* L13 Pt$_{3}$Cu, neutral missing platinum atom ($\mathrm{v_{Pt}}$) (next to 4 Cu and 8 Pt), 32-atom supercell, Pt-rich conditions: r2SCAN+D3(BJ)-ATM defect formation energy 1.6 eV
* CsKCdSn (space group Amm2), neutral missing potassium atom ($\mathrm{v_{K}}$), vs. pure elements, 32 atoms/cell: SevenNet-l3i5 (machine-learned potential) defect formation energy 0.6 eV
* RbTl$_{2}$InBr$_{4}$ (space group P2/m), neutral thallium antisite on the bromine site ($\mathrm{Tl_{Br}}$) (next to 1 In, 2 Rb and 3 Tl), vs. pure elements, 32 atoms/cell: GGA-PBEsol defect formation energy 4.1 eV
* Nb$_{4}$FeP (space group P4/mcc), neutral phosphorus antisite on the iron site ($\mathrm{P_{Fe}}$), vs. pure elements, 24 atoms/cell: r²SCAN defect formation energy -3.5 eV
* Na3MoO3F3 (space group R3), neutral He interstitial, 30-atom cell, from the pure elements: GGA-PBEsol defect formation energy 0.4 eV
* LiMnSb (space group P4/nmm), neutral missing antimony atom ($\mathrm{v_{Sb}}$), vs. pure elements, 24 atoms/cell: AM05 (remark: doubtful: it includes the strain energy of another functional's geometry) defect formation energy 3.6 eV
* CaRu2C2 (space group I4/mmm), neutral Ca vacancy, 25-atom cell, from the pure elements: r²SCAN defect formation energy 2.7 eV
* MgLaPd$_{2}$Zn (space group I$\bar{4}$m2), neutral missing magnesium atom ($\mathrm{v_{Mg}}$), vs. pure elements, 25 atoms/cell: MACE-MPA-0 (machine-learned potential) defect formation energy 1.4 eV
* YFBr2, neutral F vacancy in a sheet, 36-atom cell, from the pure elements: r2SCAN+rVV10 (remark: doubtful: it includes the strain energy of another functional's geometry) defect formation energy 7.0 eV
* Cu$_{3}$Sn (space group I4/mmm), neutral interstitial carbon ($\mathrm{C_{i}}$), 32-atom supercell, Sn-rich conditions: SOGGA (remark: doubtful: it includes the strain energy of another functional's geometry) defect formation energy 3.0 eV
* Ti2CSb (space group R-3m), neutral Ti vacancy, 28-atom cell, from the pure elements: GGA-PBEsol defect formation energy 3.3 eV
* ScZrZn2 (space group P4/mmm), neutral Zn-on-Zr antisite, 32-atom cell, from the pure elements: HSE (remark: doubtful: it includes the strain energy of another functional's geometry) defect formation energy 0.5 eV
* TaRuFeAl (space group F$\bar{4}$3m), neutral missing iron atom ($\mathrm{v_{Fe}}$), vs. pure elements, 32 atoms/cell: PET-OMat-S (machine-learned potential) defect formation energy 2.1 eV
* Zr$_{2}$TiN (space group Immm), neutral interstitial hydrogen ($\mathrm{H_{i}}$), vs. pure elements, 36 atoms/cell: r²SCAN defect formation energy -0.8 eV
* Y$_{2}$ZrN$_{3}$ (space group I4/mmm), neutral missing zirconium atom ($\mathrm{v_{Zr}}$), vs. pure elements, 30 atoms/cell: GGA-PBEsol defect formation energy 4.6 eV
* Ti5Te (space group Cmmm), neutral O interstitial, 36-atom cell, Ti-rich: GGA-PBEsol defect formation energy -5.4 eV